Calculated properties

Calculations on MgZn2F6 (P42/mnm) with r²SCAN yield a static k value of 6.6.
With r²SCAN, we obtain for Y2GaSbO7 (Imma, #74) a static k value of 19.7.
With PBEsol+U, we obtain for SrCuF4 (I4/mcm) a static k value of 7.0.
Calculations on LaGaF6 (Fm-3m, #225) with r²SCAN (remark: has imaginary modes) yield a static k value of 6.2.
Calculations on MnInAlTe4 (I-4, #82) with r2SCAN+rVV10 and PBEsol+U yield a static k value of 11.0.
With r²SCAN, we obtain for CaYCuS3 (Cmcm, #63) a static k value of 15.5.
With r2SCAN and r2SCAN+rVV10, we obtain for Sr2CaAs2 (Ibam, #72) a static k value of 19.5.
With r2SCAN and r2SCAN+rVV10, we obtain for PbSe2 (Pa-3, #205) a static k value of 24.2.
Calculations on Sr2P6O17 (P21, #4) with r²SCAN yield a static k value of 6.3.
With r²SCAN, we obtain for ordered CaGe0.5Si0.5N2 (I-4, #82) a static k value of 14.6.
Calculations on N-phase NaNbO3 with r²SCAN yield a static k value of 39.2. Experiment gives NaNbO3 (perovskite, Pbcm) a static permittivity of 350.
With r2SCAN and HSE06, we obtain for SnGeMoO6 (P42nm, #102) a static k value of 15.5.
With r2SCAN+U and HSE06, we obtain for K2Zn4Mn2Si4O15 (Imm2, #44) a static k value of 6.8.
Calculations on poitevinite (CuSO4·H2O) with r2SCAN and HSE06 yield a static k value of 6.0. In the lab, it shows a static permittivity of 7.
With r2SCAN+U and HSE06, we obtain for InCr(BF4)F2 (P1, #1) a static k value of 5.6.
Calculations on Y2Zr2O7 (Fd-3m) with r²SCAN yield a static k value of 40.3.
Calculations on Y2Zr2O5Se2 (I4/mmm) with r²SCAN yield a static k value of 17.4.
Calculations on KFeS2 (C2/c, #15) with r2SCAN and HSE06 yield a static k value of 8.3.
Calculations on SrCa2Te3 (Immm, #71) with r2SCAN and r2SCAN+rVV10 yield a static k value of 11.1.
With r²SCAN, we obtain for KBaAsO4 (Pnma, #62) (remark: has imaginary modes) a static k value of 11.4.
Calculations on CsMn(CN)3 (Fm-3m, #225) with r2SCAN+U and HSE06 yield a static k value of 9.8.
Calculations on Ba2InGaO5 (Imma, #74) with r²SCAN yield a static k value of 16.5.
Calculations on CaGa2O4 (Pna21) with r²SCAN yield a static k value of 11.6. In the lab, CaGa2O4 (phase not stated) shows a static permittivity of 10.6 (ceramic, microwave frequency, sintered at 1275 C).
Calculations on anti-Ruddlesden-Popper Ca4P2O with r²SCAN yield a static k value of 25.1.